Compound & Symmetry & System & Functional & Remark & E$_{form}$ [eV] \\
\hline
Pd7Te & Fm-3m & neutral Pd-on-Te antisite, 32-atom cell, Te-rich & vdW-DF & doubtful: it includes the strain energy of another functional's geometry & -0.5 \\
InGa3S4 & R3m & neutral In-on-S antisite (site 2 of 4), 32-atom cell, from the pure elements & PET-OMat-S+D3(BJ) (machine-learned potential) & - & 2.7 \\
tetragonal Al$_3$Zn$_4$AuLa$_2$ & P$\bar{4}$m2 & neutral $\mathrm{Au_{Zn}}$ defect (site 1 of 3), 30-atom cell, chemical potentials of the pure elements & mBEEF & doubtful: it includes the strain energy of another functional's geometry & -1.0 \\
monoclinic Ni$_3$PtCo$_2$ & C2/m & neutral $\mathrm{Pt_{Co}}$ defect (next to 6 Co and 6 Ni), 36-atom cell, chemical potentials of the pure elements & r2SCAN & doubtful: it includes the strain energy of another functional's geometry & -0.2 \\
TiSnS4 & P3m1 & neutral Ti vacancy (site 2 of 2), 36-atom cell, from the pure elements & rev-vdW-DF2 & - & 5.0 \\
tetragonal Al$_6$CoRu$_5$ & P4/mmm & neutral $\mathrm{V_{Ru}}$ defect (site 2 of 3), 24-atom cell, chemical potentials of the pure elements & MS0 & doubtful: it includes the strain energy of another functional's geometry & 1.9 \\
tetragonal Sn$_4$Au$_3$Ba$_2$Ge & P$\bar{4}$m2 & neutral $\mathrm{Sn_{Au}}$ defect (5-fold site), 30-atom cell, chemical potentials of the pure elements & PET-OMat-S (machine-learned potential) & - & 0.9 \\
cubic Rh$_7$Ta & Fm$\bar{3}$m & neutral $\mathrm{Ta_{Rh}}$ defect (next to 12 Rh), 32-atom cell, Rh-rich growth conditions & r2SCAN+D3(BJ)-ATM & - & 0.0 \\
rhombohedral Zr$_3$C$_2$ & R$\bar{3}$m & neutral $\mathrm{H_{i}}$ defect, 35-atom cell, C-rich growth conditions & PBEsol & - & -0.9 \\
monoclinic InNaK$_2$P$_2$ & C2/c & neutral $\mathrm{V_{K}}$ defect, 24-atom cell, chemical potentials of the pure elements & AM05 & doubtful: it includes the strain energy of another functional's geometry & 1.8 \\
AgGa6 & P4/mmm & neutral Ga vacancy (8-fold site), 28-atom cell, Ga-rich & PBEsol & doubtful & 0.4 \\
tetragonal ordered Mg$_{0.5}$Zn$_{0.5}$Ga$_3$ & P4/mmm & neutral $\mathrm{V_{Mg}}$ defect, 32-atom cell, chemical potentials of the pure elements & AM05 & doubtful: it includes the strain energy of another functional's geometry & 0.6 \\